Simulation summary

complex of Ru_Mo and a nearby H adatom in unsupported monolayer 2H-MoS$_{2}$ / HSE06 / highest stable charge: 1 e / lowest stable charge: -1 e